First-principles data

Crystal & Symmetry & Method & G-modulus [GPa] & Young's modulus [GPa] & Poisson's ratio & Crystallographic density D$_{x}$ [g/cc] & B [GPa] & A^U \\
\hline
steedeite (NaMn$_{2}$H$_{2}$Si$_{3}$BO$_{11}$) & - & r²SCAN+U & 46.4 & 118 & 0.27 & 3.18 & 81.1 & 0.59 \\
PdAu2Bi4 & C2/m & r²SCAN+rVV10 & 19.7 & 54.5 & 0.38 & 12.3 & 77.5 & 0.68 \\